Simulation summary

Within ωB97X-D3(BJ), the reactant complex of the gas-phase protolysis SiF(OCH3)3 + HF → SiF2(OCH3)2 + CH3OH (singlet) is found to have a H-O bond distance (bond that forms during the reaction) of 1.64 Å and a Mayer bond order for the hydrogen–oxygen bond established in the course of the reaction of 0.09.
the gas-phase reaction Mo(CO)5 + HOSiH2OSiH2OH → MoH(OSiH2OSiH2OH)(CO)5 (second reactant: a molecular model of a pair of neighbouring silanols; surface modeled: silica) was studied in ωB97X-D3(BJ) (remark: the path may end in a higher isomer of the product), where its H···O distance for the cleaved bond in the product equals 3.66 Å and its MBO(Mo–H) for the new bond in the product equals 0.69.